Relaxed structures from a DFT study of the reaction OH* → O* + H* (decomposition of an adsorbed fragment; the group's H moves to a surface N atom that is three or more bonds from its site, and its O atom bonds to a surface In atom that is two bonds from its site) at two bonded surface atoms (In-OH and N-H) on otherwise clean InN(10-10)

They can include metastable forms and reference structures, such as a clean host or a free molecule. Learned potentials proposed many of the starting structures, and made any amorphous part.

A slab (H18In48N48O), relaxed in r2SCAN+rVV10 with the first 48 atoms held:
115
Lattice="14.1508 0 0 0 11.4112 0 0 0 25" pbc="T T F"
H 0 5.147 6
H 3.538 5.147 6
H 7.075 5.147 6
H 10.613 5.147 6
H 0 10.852 6
H 3.538 10.852 6
H 7.075 10.852 6
H 10.613 10.852 6
H 0 2.487 6.701
H 3.538 2.487 6.701
H 7.075 2.487 6.701
H 10.613 2.487 6.701
H 0 8.193 6.701
H 3.538 8.193 6.701
H 7.075 8.193 6.701
H 10.613 8.193 6.701
In 0 0 7.658
In 3.538 0 7.658
In 7.075 0 7.658
In 10.613 0 7.658
N 0 2.165 7.658
N 3.538 2.165 7.658
N 7.075 2.165 7.658
N 10.613 2.165 7.658
In 0 5.706 7.658
In 3.538 5.706 7.658
In 7.075 5.706 7.658
In 10.613 5.706 7.658
N 0 7.87 7.658
N 3.538 7.87 7.658
N 7.075 7.87 7.658
N 10.613 7.87 7.658
In 1.769 2.853 8.68
In 5.307 2.853 8.68
In 8.844 2.853 8.68
In 12.382 2.853 8.68
N 1.769 5.018 8.68
N 5.307 5.018 8.68
N 8.844 5.018 8.68
N 12.382 5.018 8.68
In 1.769 8.558 8.68
In 5.307 8.558 8.68
In 8.844 8.558 8.68
In 12.382 8.558 8.68
N 1.769 10.723 8.68
N 5.307 10.723 8.68
N 8.844 10.723 8.68
N 12.382 10.723 8.68
N 1.775 2.137 10.703
N 5.307 2.127 10.693
N 8.837 2.138 10.703
N 12.382 2.134 10.71
In 1.766 5.651 10.735
In 5.306 5.667 10.721
In 8.846 5.651 10.736
In 12.382 5.651 10.742
N 1.769 7.831 10.703
N 5.307 7.841 10.703
N 8.844 7.83 10.703
N 12.382 7.832 10.704
In 1.769 11.369 10.737
In 5.307 11.362 10.736
In 8.845 11.369 10.736
In 12.382 11.363 10.738
In 0.007 2.841 11.705
In 3.555 2.835 11.715
In 7.056 2.835 11.716
In 10.607 2.841 11.704
In -0.001 8.551 11.696
In 3.535 8.557 11.692
In 7.079 8.557 11.693
In 10.613 8.551 11.697
N 0.004 4.996 11.773
N 3.552 4.997 11.759
N 7.061 4.998 11.759
N 10.609 4.997 11.774
N 0 10.705 11.767
N 3.537 10.705 11.767
N 7.078 10.706 11.767
N 10.612 10.705 11.765
N 0.006 2.119 13.794
N 3.549 2.144 13.762
N 7.064 2.145 13.766
N 10.608 2.117 13.792
In 3.499 5.654 13.829
In 7.114 5.655 13.83
N 0.004 7.815 13.78
N 3.548 7.808 13.781
N 7.064 7.809 13.782
N 10.609 7.816 13.781
In 0.002 5.659 13.894
In 10.611 5.661 13.893
In 3.527 11.404 13.876
In 7.089 11.404 13.877
In 10.614 11.373 13.884
In 14.149 11.374 13.885
In 1.774 8.708 14.536
In 5.306 8.747 14.511
In 8.838 8.707 14.539
In 12.383 8.702 14.542
In 1.79 2.983 14.567
In 8.827 2.985 14.564
In 12.382 2.997 14.551
In 5.306 2.78 14.848
N 5.307 4.946 14.764
N 1.777 5.013 14.836
N 8.836 5.015 14.837
N 12.381 5.018 14.831
N 1.771 10.724 14.818
N 8.843 10.724 14.82
N 12.382 10.721 14.823
N 5.308 10.757 14.811
H 5.305 5.242 15.742
H 5.285 1.225 16.789
O 5.282 2.19 16.77

A slab (H18In48N48O), relaxed in r2SCAN+rVV10 with the first 48 atoms held:
115
Lattice="14.1508 0 0 0 11.4112 0 0 0 25" pbc="T T F"
H 0 5.147 6
H 3.538 5.147 6
H 7.075 5.147 6
H 10.613 5.147 6
H 0 10.852 6
H 3.538 10.852 6
H 7.075 10.852 6
H 10.613 10.852 6
H 0 2.487 6.701
H 3.538 2.487 6.701
H 7.075 2.487 6.701
H 10.613 2.487 6.701
H 0 8.193 6.701
H 3.538 8.193 6.701
H 7.075 8.193 6.701
H 10.613 8.193 6.701
In 0 0 7.658
In 3.538 0 7.658
In 7.075 0 7.658
In 10.613 0 7.658
N 0 2.165 7.658
N 3.538 2.165 7.658
N 7.075 2.165 7.658
N 10.613 2.165 7.658
In 0 5.706 7.658
In 3.538 5.706 7.658
In 7.075 5.706 7.658
In 10.613 5.706 7.658
N 0 7.87 7.658
N 3.538 7.87 7.658
N 7.075 7.87 7.658
N 10.613 7.87 7.658
In 1.769 2.853 8.68
In 5.307 2.853 8.68
In 8.844 2.853 8.68
In 12.382 2.853 8.68
N 1.769 5.018 8.68
N 5.307 5.018 8.68
N 8.844 5.018 8.68
N 12.382 5.018 8.68
In 1.769 8.558 8.68
In 5.307 8.558 8.68
In 8.844 8.558 8.68
In 12.382 8.558 8.68
N 1.769 10.723 8.68
N 5.307 10.723 8.68
N 8.844 10.723 8.68
N 12.382 10.723 8.68
N 1.743 2.124 10.671
N 5.333 2.124 10.671
N 8.82 2.155 10.738
N 12.407 2.155 10.738
In 8.842 5.641 10.743
In 12.384 5.641 10.743
In 1.751 5.663 10.718
In 5.324 5.663 10.718
N 1.753 7.834 10.702
N 5.322 7.834 10.702
N 8.842 7.827 10.705
N 12.384 7.827 10.705
In 1.767 11.364 10.732
In 5.308 11.364 10.732
In 8.844 11.381 10.737
In 12.383 11.381 10.737
In 3.538 2.838 11.62
In 10.613 2.848 11.72
N 3.538 5.006 11.723
In 3.538 8.531 11.674
In 10.613 8.549 11.696
In 7.083 8.57 11.698
In 14.142 8.57 11.698
N 3.538 10.663 11.722
In 0.053 2.819 11.788
In 7.022 2.819 11.788
N 0.014 4.982 11.779
N 7.061 4.982 11.779
N 10.613 5.005 11.785
N 7.079 10.724 11.777
N 10.613 10.707 11.763
N 14.147 10.724 11.778
N 3.538 2.102 13.546
N 10.613 2.136 13.816
In 3.538 5.632 13.764
In 14.108 5.65 13.847
In 7.119 5.65 13.847
N 0.004 7.807 13.782
N 3.537 7.783 13.773
N 7.072 7.808 13.782
N 10.613 7.819 13.787
In 3.538 11.404 13.805
In 0.009 0.002 13.898
In 7.067 0.001 13.898
N 0.118 2.168 13.918
N 6.958 2.168 13.917
In 10.613 5.656 13.909
In 10.613 11.386 13.879
In 1.776 8.729 14.504
In 5.298 8.728 14.504
In 8.84 8.719 14.537
In 12.386 8.719 14.536
In 8.806 2.975 14.587
In 12.421 2.975 14.586
N 1.769 4.946 14.752
N 5.307 4.947 14.751
N 8.841 5.007 14.849
N 12.385 5.008 14.849
N 1.789 10.735 14.786
N 5.287 10.734 14.785
N 8.84 10.738 14.814
N 12.386 10.738 14.814
In 2 2.755 14.911
In 5.076 2.756 14.91
H 1.825 5.261 15.723
H 5.249 5.26 15.723
O 3.539 2.722 16.288
